GLLB-SC gives a nanosheet of ordered GeSe0.5Te0.5 (strained +3% along both in-plane axes) a hole conductivity effective mass (directional harmonic mean) of 0.360 m0.

r²SCAN gives Ga6P4AsSb (Cm) a hole conductivity effective mass (directional harmonic mean) of 0.167 m0.

mBJ gives MgPb4S3Se2 (Cm) a hole conductivity effective mass (directional harmonic mean) of 0.277 m0.

PBEsol gives Mg4TiSiO8 (F-43m) a hole conductivity effective mass (directional harmonic mean) of 2.185 m0, a G_VRH of 92.73 GPa, a VRH Young's modulus of 234.8 GPa, a C11 of 276.2 GPa and a C12 of 112.9 GPa.

PBE predicts that Sc2AgCuCl8 (P-4) ((110) in-plane biaxial strain of +4.5%, no out-of-plane cell relaxation) (remark: doubtful) has a hole conductivity effective mass (directional harmonic mean) of 7.569 m0.

PBE gives Na2LiGa3S3Se3 (P31c) a hole conductivity effective mass (directional harmonic mean) of 0.478 m0 and an E_rel (reference: P31m ordering, 67% unlike pairs) of -1.010 meV per atom.

optB86b-vdW gives tantalum(V) oxide (C2/m) ((100) in-plane biaxial strain of +2%, no out-of-plane cell relaxation) (remark: doubtful) a hole conductivity effective mass (directional harmonic mean) of 1.323 m0.

PBE+D3(BJ)-ATM predicts that KSrCO3F (P-6m2) (+4.5% uniaxial strain along [0001]) (remark: doubtful) has a hole conductivity effective mass (directional harmonic mean) of 1.904 m0.

GLLB-SC predicts that ordered AlP0.75As0.25 (Amm2) (biaxial ε∥ = +1%, (001) plane) has a hole conductivity effective mass (directional harmonic mean) of 0.352 m0.

PBEsol gives Ta3NbN4O4 (Cm) (+1% biaxial strain in the (001) plane) (remark: doubtful) a hole conductivity effective mass (directional harmonic mean) of 1.224 m0.

AM05 gives aurous bromide (I41/amd) a hole conductivity effective mass (directional harmonic mean) of 0.578 m0.

MS2 gives AgCuCl2 (R3m) a hole conductivity effective mass (directional harmonic mean) of 1.008 m0.